In the lab, bulk SiO2 (quartz, P3121) shows a band gap of 9.0 eV (approximate). With DFT-r2SCAN, we obtain for the (10-10) surface of α-quartz SiO2 (P3121) (15.9 Å film) a calculated E_gap of 3.34 eV.